DFT results

Ra3Hf2O7 [I4/mmm] by r²SCAN => mean electron mass 0.66 electron masses
C6H7N3O [C2/c] by r²SCAN+rVV10 => mean electron mass 8.00 electron masses
Cs3HoF6 [C2/m] by r²SCAN => mean electron mass 0.50 electron masses
Cs6AuH3F2 [C2/m] by r²SCAN+rVV10 => mean electron mass 0.53 electron masses
AgV3O8 [P-3m1] by r²SCAN => mean electron mass 1.50 electron masses
zinc orthoarsenate [C2/c] by r²SCAN => mean electron mass 0.37 electron masses
KAuPSeS2 [C2/m] by r²SCAN+rVV10 => mean electron mass 0.34 electron masses
SrFeOSe [Pnma] by r²SCAN => mean electron mass 2.70 electron masses